Simulation summary

Compound; Symmetry; Method; Atomic volume [A^3/atom]
TiV2; Cmmm; DFT-HSE06; 14.4